When neutral Hᵢ in tetragonal GeSi₂N₄ (#122) (28-atom cell, μi = μi(pure element)) is calculated with r2SCAN (remark: doubtful: it includes the strain energy of another functional's geometry), the formation energy E_f is 2.55 eV.
When the cubic BAs (110) surface (#216) (thickness t = 13.5 Å) is calculated with PBE+D3(BJ), the electron affinity is 4.77 eV.
When Sb_S (site 6 of 7) in trigonal NbMo₃S₇Se (#156) (1 in every 21 substituted) is calculated with PBE+D3(BJ), the lattice parameter a is 3.181 Å, the c-axis length is 24.72 Å, the mean dopant–neighbour distance over the 3 closest atoms is 2.940 Å and the per-atom volume change ΔV/V0 is 1.053 %.
We ran PBE on triclinic gallium aluminum sulfide (GaAlS₃) (#2) and found that its lattice parameter a is 3.643 Å, its lattice parameter b is 7.033 Å and its c-axis length is 7.963 Å.
When rhombohedral zinc zirconium oxide (ZnZrO₃) (#161) is calculated with PBEsol, the atomic volume is 11.6 A^3/atom.
When the rock-salt ScN (001) surface (#225) (thickness t = 8.9 Å) is calculated with PET-OMAD-S (machine-learned potential), the E_surf is 1.36 J/m2.
We ran WC on a sheet of Ge3H (with Br for the outermost H) and found that its electron affinity is 5.16 eV.
As measured, MgSiP2 (I-42d) has a band gap of 2.03 eV (chalcopyrite). We ran HSE06@PBE on chalcopyrite MgSiP2 (I-42d) and found that its computed max. energy gap near EF is 1.931 eV and its computed energy gap between occupied and unoccupied states is 1.931 eV.
We ran HSE06 on the (11-20) surface of SnGeSTe (R3m) (4.2 Å film) and found that its computed E_gap is 1.59 eV.
When the orthorhombic GaAl₂AsSb₂ (010) surface (#44) (thickness t = 6.4 Å) is calculated with PET-MAD-S 1.6 (machine-learned potential), the E_surf is 0.70 J/m2.
When trigonal SnC₃Si₂₀ (#156) is calculated with MACE-MPA-0 (machine-learned potential), the elastic constant C44 is 33.14 GPa and the highest zone-center phonon frequency of the computed cell is 566.0 cm^-1.
We ran WC on the (110) face of cubic tantalum nickel silicide (TaNiSi) (#216) (thickness t = 7.9 Å) (remark: doubtful: it includes the strain energy of another functional's geometry) and found that its E_surf is 2.21 J/m2.